First-principles data

rutile TiO2, (111) film clamped to the lattice of RhO2, space group C2/m, the ideal rutile cell's axes a ≤ b
functional: LDA
remark: the same calculation in r2SCAN+rVV10 missed its lab check; its symmetry isn't settled; r2SCAN+rVV10 missed a lab check of how strain shifts anatase's soft mode; undoped rutile TiO2 comes out much too soft
a-axis soft-mode frequency: 84 cm⁻¹
soft-mode wavenumber along b: 84 cm⁻¹
polar soft-mode frequency ω$_{SM}$ along c: 61 cm⁻¹
fraction of the a-axis ionic permittivity due to the soft mode: 0.32
relative contribution of the soft mode to the lattice dielectric constant along b: 0.32
relative weight of the soft mode in the phonon part of the permittivity (E ∥ c): 0.66

gaseous IrH(PF3)4⁺, doublet, cation of: hydridotetrakis(trifluorophosphine)iridium
functional: ωB97X-D3(BJ)
largest ∠P–Ir–P: 156 °